Calculated properties

- Al(CH3O)(CH3)2 at Al-terminated ZrAl3(110) (D0₂₃ phase): rev-vdW-DF2 (remark: some starts fell apart, so it may be short-lived) d(C–O) in the adsorbate 1.44 Å
- wurtzite AlN [P63mc, hexagonal], B_Al–Sc_Al pair, charge +1, Cs symmetry, local vibrational mode: the highest of 2, mainly a stretch of N-B: r²SCAN change in harmonic wavenumber when the defect's boron-11 atom is replaced by boron-10 32.0 cm-1, Δω_harm (¹⁴N → ¹⁵N at an N site 1.48 Å from the defect B) -9.0 cm-1
- monoclinic ZrO2 [P21/c, monoclinic], Mo_i defect: HSE (remark: a lower state may be missing; less sure for a partly filled d or f shell; a charge may not be stable; the host's gap may be too narrow; this method missed its lab check) E(-1/0) - E_VBM 5.01 eV, E_CBM - E(-1/0) 0.28 eV
- monoclinic (P21/c) Hf0.5Zr0.5O2 with Ce on 12.5% of the cation sites, clamped to the polar phase's (001) plane at 0% biaxial strain, in its own lowest orientation, one quasi-random Hf14Zr14Ce4O64 cell: HSE06 on r2SCAN+rVV10 geometries (remark: not checked against measurements) top of the occupied states relative to that of the polar orthorhombic Pca2_1 film, anion-aligned -0.09 eV, ΔEC relative to the polar Pca21 film (aligned at the anions) 0.09 eV
- O interstitial in an amorphous Ga-Zn mixed oxide (Ga:Zn = 2:1 by moles of metal), at a site where it rests at charge 0 as a peroxide ion, with O bonded to Ga at 1.96 Å, Zn at 2.02 Å, and O bonded to Zn at 1.98 Å, Ga at 1.98 Å, Fermi level at the conduction band minimum, against ½O2: HSE06 (relaxed in HSE06) (remark: a learned potential made the glass; not checked against measurements, and a related check on crystals missed; one site in one model) formation energy in charge state 0 1.13 eV
- thermal ALD of CuAl on Al/Cu-terminated η2-CuAl(001) (axes b < c < a) from Cu(hfac)2, then Al(CH3)2Cl, then H2, doses: 10 Pa for 2 s then 100 Pa for 10 s then 100 Pa for 10 s, with 5 s purges, hfac: hexafluoroacetylacetonate: a mean-field microkinetic model on r2SCAN+rVV10//rev-vdW-DF2 (worse than guessing on published processes) (remark: this model missed its lab check; the precursor already loosens a ligand as it lands; the model has no sink for the precursor's carbon, so any that stays limits growth; saturation is unsure, as dense layers rebuild the surface; no growth of CuAl, with solid Al2O3 favoured; that may be false, as this functional puts deposition too far uphill; not yet steady) net Al atom uptake per ALD cycle at 200 °C 0.0075 atoms/nm², net Cu atom uptake per ALD cycle at 200 °C 0.00 atoms/nm²
- ordinary Ga–O bond near the interface between the Al2SiO5 film and the GaN(0001) surface, 0.1 Å into the amorphous Al2SiO5 from interface 1, the Ga face, (0001), of GaN against Al2SiO5, total charge 0, reaction: Ga-O + H2 → Ga-H + H-O: HISS + transition-state theory with a kT/h prefactor (remark: one path at one site in one model; the products have a lower arrangement; not checked against measurements) log10(k_reverse [s⁻¹]) at 125 °C, incl. ZPE 8.9, log10(k_reverse [s⁻¹]) at 400 °C, incl. ZPE 10.8
- the reaction Ru(cymene)(tmm)* → Ru(tmm)* + cymene* on Ru(0001) precovered with 7.5 NH per nm², 1.59 nm² cell, cymene: p-cymene, tmm: trimethylenemethane: harmonic transition-state theory on RPBE//rev-vdW-DF2 (remark: the layer has a lower arrangement that the search missed; the path may rise further; only an estimate, as no saddle converged; may be too fast, as any rise to the separated fragments isn't counted) base-10 logarithm of the reaction probability per incident gas molecule at 300 °C, if not blocked by the layer -15.8
- [As(H3SiO4)2(OH)](aq), trigonal pyramidal, singlet, ligand bound by 2 O, protonated at O ×6; ligand, in any protonation state: silicate: B3LYP-D4/C-PCM with no outer waters O–H bond length for the most positively charged H 0.969 Å, vibrational zero-point energy 286.1 kJ/mol, number of atoms directly bonded to the arsenic atom 3
- Rh [Fm-3m, cubic], cleavage through a sheet of Ag on Rh sites in the (111) plane, 4.0 Ag per nm² or 1 per 4 primitive cells of the plane, neutral cell, cut between atomic planes 2.19 Å apart: r²SCAN (remark: not checked against measurements; r2SCAN probably overstates the clean faces' magnetism) Griffith work of fracture after relaxation (both fracture surfaces together) 3.89 J/m2
- (10-10) surface of LaCl3, ligand transfer Cl* + HI → I* + HCl, which hands I to a top La atom (originally bonded to 8 Cl), 1.96 nm² cell: RPBE//r2SCAN+rVV10 (remark: not checked against measurements) adsorption energy before reaction (negative if bound) 0.04 eV, reaction energy from the separated reactants to the separated products 0.31 eV, final-state energy before desorption, relative to the separated reactants 0.38 eV, desorption energy of the product molecule -0.07 eV, overall reaction energy for the lowest-energy surface structure found, separated reactants to separated products 0.04 eV
- a-InGaZnO4 with OH (reconstructed), OH → Br at 0.9 nm⁻², recoil ejection of Br from the surface, kick along the outward normal to the Br atom, which has 1 Br-In bond to the surface and is outermost, 1.16 nm² cell at 0 K, one trajectory after a recoil of 4.526 eV: r2SCAN molecular dynamics (remark: a learned potential made the glass) potential energy change ΔV at 16.3 fs along the trajectory 0.48 eV, potential energy change ΔV at 32.8 fs along the trajectory 1.17 eV, potential energy change ΔV at 52.3 fs along the trajectory 1.84 eV, potential energy change ΔV at 73.3 fs along the trajectory 2.35 eV, potential energy change ΔV at 97.3 fs along the trajectory 2.73 eV, potential energy change ΔV at 122.8 fs along the trajectory 2.96 eV